DFT results

Q: What does r²SCAN+rVV10 on rev-vdW-DF2 geometries give for an ordered monolayer of the thiol C6H6S (R-SH → RS* + ½ H2, R = phenyl) on clean tantalum (110) surface (grafting density 3.72 molecules/nm², 2 per simulation cell) (remark: not checked against measurements; a packing with broken molecules is lower, so the layer may not last)?
A: The ΔE_rxn per molecule (vs uncoated surface + gas, negative if favourable) is -3.53 eV.